{"formula": "BNi₆Sc₂", "sg": "Fm3̄m", "xc": "PET-OMat-S (machine-learned potential)", "longitudinal speed of sound in a polycrystal [km/s]": 5.580, "transverse speed of sound in a polycrystal [km/s]": 2.437, "elastic Debye temperature [K]": 357.8}
{"formula": "RuPd3Co2Si3", "sg": "Amm2", "xc": "DFT (PBEsol)", "longitudinal speed of sound in a polycrystal [km/s]": 5.764, "transverse speed of sound in a polycrystal [km/s]": 2.706, "elastic Debye temperature [K]": 388.2}
{"formula": "AgPt₄U", "sg": "F4̄3m", "xc": "DFT (PBEsol)", "longitudinal speed of sound in a polycrystal [km/s]": 4.464, "transverse speed of sound in a polycrystal [km/s]": 2.380, "elastic Debye temperature [K]": 307.0}
{"formula": "La₂O₇Si₂", "sg": "Fd3̄m", "xc": "MACE-MPA-0 (machine-learned potential)", "longitudinal speed of sound in a polycrystal [km/s]": 7.466, "transverse speed of sound in a polycrystal [km/s]": 4.092, "elastic Debye temperature [K]": 602.1}
{"formula": "Ca₆Mg₂N", "sg": "Fm3̄m", "xc": "PET-OMat-S (machine-learned potential)", "longitudinal speed of sound in a polycrystal [km/s]": 4.702, "transverse speed of sound in a polycrystal [km/s]": 2.415, "elastic Debye temperature [K]": 257.5}
{"formula": "Fe₂Ru₅Si", "sg": "Pbam", "xc": "DFT (r2SCAN)", "remark": "not the ground state", "longitudinal speed of sound in a polycrystal [km/s]": 6.470, "transverse speed of sound in a polycrystal [km/s]": 3.487, "elastic Debye temperature [K]": 493.4}
{"formula": "BiSY₂", "sg": "Fd3̄m", "xc": "PET-OMat-S (machine-learned potential)", "longitudinal speed of sound in a polycrystal [km/s]": 4.119, "transverse speed of sound in a polycrystal [km/s]": 2.334, "elastic Debye temperature [K]": 260.1}
{"formula": "GaNb₄Te₈", "sg": "F4̄3m", "xc": "MACE-MPA-0 (machine-learned potential)", "longitudinal speed of sound in a polycrystal [km/s]": 3.647, "transverse speed of sound in a polycrystal [km/s]": 1.970, "elastic Debye temperature [K]": 216.5}
{"formula": "Co₃CrTe₄", "sg": "P4̄3m", "xc": "MACE-MPA-0 (machine-learned potential)", "longitudinal speed of sound in a polycrystal [km/s]": 2.983, "transverse speed of sound in a polycrystal [km/s]": 1.736, "elastic Debye temperature [K]": 204.4}
{"formula": "HfIr₇", "sg": "Fm3̄m", "xc": "GFN1-xTB (tight binding)", "longitudinal speed of sound in a polycrystal [km/s]": 3.835, "transverse speed of sound in a polycrystal [km/s]": 2.184, "elastic Debye temperature [K]": 284.8}
{"formula": "MnMo5", "sg": "Cmmm", "xc": "hybrid DFT (HSE06)", "remark": "not the ground state", "longitudinal speed of sound in a polycrystal [km/s]": 6.113, "transverse speed of sound in a polycrystal [km/s]": 3.183, "elastic Debye temperature [K]": 426.6}
{"formula": "CdFe₄Ta", "sg": "F4̄3m", "xc": "MACE-MPA-0 (machine-learned potential)", "longitudinal speed of sound in a polycrystal [km/s]": 5.313, "transverse speed of sound in a polycrystal [km/s]": 2.793, "elastic Debye temperature [K]": 389.4}